First-principles data

formula & system & theory & remark & Re magnetic moment (Hirshfeld) [Bohr magnetons] & N↑ − N↓ [Bohr magnetons] \\
\hline
single Re atom on S-deficient freestanding monolayer 1T-ZrS$_{2}$, with a closest pair of S atoms removed from the top and bottom surfaces & saddle-point geometry for through-sheet diffusion & r2SCAN+rVV10 & the spin state depends on the k-mesh & 0.75 & 1 \\